First-principles data

formula	case	theory	remark	harmonic wavenumber [cm-1]
hydroxylated α-cristobalite SiO2(101) (single silanols, 4.9 OH/nm²)	gain peak (mostly the antisymmetric deformation of CH3 bonded to Si) in the infrared difference spectrum (after less before, reacting groups only, field normal to the surface, 20 cm-1 line width) of the step O-H* + SiMe3(NEt2) → O-SiMe2(NEt2)* + CH4, in-plane cell area of 1.6 nm²	r2SCAN+rVV10	such values missed their lab check in r2SCAN+rVV10; the product may have lower forms	1449